{"formula": "alpha-Al2O3", "sg": "R-3c", "case": "interstitial Ru, net spin 1 μB at charge -1 and 0 μB at charge -2", "xc": "HISS + one-dimensional multiphonon theory with HSE06 coupling", "remark": "one charge is never the lowest (negative U); such values missed their lab check badly, and real capture can be far faster", "direct nonradiative multiphonon electron capture cross section at T = 300 K, initial charge state -1 [cm²]": 2.4e-16}
{"formula": "diamond cubic silicon", "sg": "#227", "case": "Sb-vacancy complex (Sb_Si–V_Si), net spin 0 μB at charge +1 and 1 μB at charge 0", "xc": "HISS + one-dimensional multiphonon theory with HSE06 coupling", "remark": "the spin is unsure; such values missed their lab check badly, and real capture can be far faster", "direct non-radiative multiphonon capture cross-section for holes at 300 K, defect initially in charge state 0 [cm²]": 6.8e-15}
{"formula": "α-gallium nitride", "case": "Na incorporated on the Ga sublattice, net spin 3 μB at charge +1 and 2 μB at charge 0", "xc": "HISS + one-dimensional multiphonon theory with HSE06 coupling", "remark": "the spin is unsure; from an extrapolated curve; such values missed their lab check badly, and real capture can be far faster", "direct non-radiative multiphonon capture cross-section for holes at 300 K, defect initially in charge state 0 [cm²]": 6.5e-15}
{"formula": "InGaZnO4", "sg": "P2/m", "case": "vacancy of O next to interstitial H, with its cations ordered, on the O site with 3 In + 1 Zn neighbours at a mean 2.12 Å, net spin 1 μB at charge +2 and 0 μB at charge +1, in a metastable form at charge +1", "xc": "HSE06 + one-dimensional multiphonon theory", "remark": "one charge is never the lowest (negative U); the pair isn't bound at some charges; one vibration describes it poorly; such values missed their lab check badly, and real capture can be far faster", "direct non-radiative multiphonon capture cross-section for holes at 300 K, defect initially in charge state +1 [cm²]": 2e-23, "direct non-radiative multiphonon capture cross-section for holes at 450 K, defect initially in charge state +1 [cm²]": 2.3e-22, "hole capture coefficient Cp at 300 K by direct multiphonon capture, initial charge state +1 [cm³/s]": 1.6e-16, "activation energy of the hole capture cross section near 300 K for charge state +1 [eV]": 0.16}
{"formula": "monoclinic hafnium oxide", "case": "Te incorporated on the O sublattice, on the O site with 3 Hf neighbours at a mean 2.08 Å, net spin 1 μB at charge +1 and 0 μB at charge 0", "xc": "HSE06 + one-dimensional multiphonon theory", "remark": "it has rearranged away from the named sites; one charge is never the lowest (negative U); the host also self-traps holes; depends on where the coupling is taken; such values missed their lab check badly, and real capture can be far faster", "direct non-radiative multiphonon capture cross-section for holes at 300 K, defect initially in charge state 0 [cm²]": 2.2e-23, "direct non-radiative multiphonon capture cross-section for holes at 150 K, defect initially in charge state 0 [cm²]": 2.5e-24, "direct non-radiative multiphonon capture cross-section for holes at 450 K, defect initially in charge state 0 [cm²]": 2.3e-22, "hole capture coefficient Cp at 300 K by direct multiphonon capture, initial charge state 0 [cm³/s]": 1.5e-16, "activation energy of the hole capture cross section near 300 K for charge state 0 [eV]": 0.13}
{"formula": "4H-SiC", "sg": "P63mc", "case": "S on Si's site, on the quasi-cubic site of Si, net spin 1 μB at charge +1 and 0 μB at charge 0", "xc": "HISS + one-dimensional multiphonon theory with HSE06 coupling", "remark": "the same atoms are lower as another defect; from an extrapolated curve; other routes probably dominate; such values missed their lab check badly, and real capture can be far faster", "direct nonradiative multiphonon electron capture cross section at T = 300 K, initial charge state +1 [cm²]": 1.2e-16}
{"formula": "germanium-I", "case": "N–Si complex (N_Ge–Si_Ge), net spin 0 μB at charge +1 and 1 μB at charge 0", "xc": "r2SCAN + one-dimensional multiphonon theory with HSE06 coupling", "remark": "one charge would lose its carrier to a band; the carrier changes its orbital on the way; such values missed their lab check badly, and real capture can be far faster", "direct non-radiative multiphonon capture cross-section for holes at 300 K, defect initially in charge state 0 [cm²]": 5.3e-18}
{"formula": "β-silicon nitride", "case": "Cd incorporated on the Si sublattice, net spin 1 μB at charge +1 and 2 μB at charge 0", "xc": "DD-r2SCAN + one-dimensional multiphonon theory with HSE06 coupling", "remark": "the spin is unsure; a lower electronic state was found; one vibration describes it poorly; from an extrapolated curve; such values missed their lab check badly, and real capture can be far faster", "direct non-radiative multiphonon capture cross-section for holes at 300 K, defect initially in charge state 0 [cm²]": 3.8e-21}
{"formula": "α-quartz SiO2", "sg": "P3221", "case": "interstitial N, net spin 1 μB at charge 0 and 0 μB at charge -1", "xc": "HSE06 + one-dimensional multiphonon theory", "remark": "depends on where the coupling is taken; such values missed their lab check badly, and real capture can be far faster", "direct nonradiative multiphonon electron capture cross section at T = 300 K, initial charge state 0 [cm²]": 1.4e-16, "direct nonradiative multiphonon electron capture cross section at T = 150 K, initial charge state 0 [cm²]": 1.2e-16, "direct nonradiative multiphonon electron capture cross section at T = 450 K, initial charge state 0 [cm²]": 1.9e-16, "nonradiative electron capture coefficient at 300 K, direct multiphonon emission, for a center initially in charge state 0 [cm³/s]": 2.4e-09, "activation energy of the electron capture cross-section near 300 K, charge state 0 [eV]": 0.02}
{"formula": "wurtzite AlN", "sg": "P63mc", "case": "Ge on Al's site, net spin 1 μB at charge 0 and 0 μB at charge -1", "xc": "HSE06 + one-dimensional multiphonon theory", "remark": "one charge is never the lowest (negative U); one vibration describes it poorly; near or past the s-wave limit, so it only shows fast capture; depends on where the coupling is taken; such values missed their lab check badly, and real capture can be far faster", "direct nonradiative multiphonon electron capture cross section at T = 300 K, initial charge state 0 [cm²]": 3.5e-14, "direct nonradiative multiphonon electron capture cross section at T = 150 K, initial charge state 0 [cm²]": 3.1e-14, "direct nonradiative multiphonon electron capture cross section at T = 450 K, initial charge state 0 [cm²]": 3.8e-14, "nonradiative electron capture coefficient at 300 K, direct multiphonon emission, for a center initially in charge state 0 [cm³/s]": 7.4e-07, "activation energy of the electron capture cross-section near 300 K, charge state 0 [eV]": 0.01}
{"formula": "zinc-blende SiGe", "case": "interstitial C, an ordered alloy, net spin 0 μB at charge 0 and 1 μB at charge -1", "xc": "r2SCAN + one-dimensional multiphonon theory with HSE06 coupling", "remark": "from an extrapolated curve; other routes probably dominate; such values missed their lab check badly, and real capture can be far faster", "direct non-radiative multiphonon capture cross-section for holes at 300 K, defect initially in charge state -1 [cm²]": 1.7e-19}
{"formula": "zircon-type hafnium silicate", "case": "interstitial H, net spin 0 μB at charge +1 and 1 μB at charge 0", "xc": "r2SCAN + one-dimensional multiphonon theory with HSE06 coupling", "remark": "one charge is never the lowest (negative U); the carrier changes its orbital on the way; one vibration describes it poorly; such values missed their lab check badly, and real capture can be far faster", "direct non-radiative multiphonon capture cross-section for holes at 300 K, defect initially in charge state 0 [cm²]": 3.4e-17}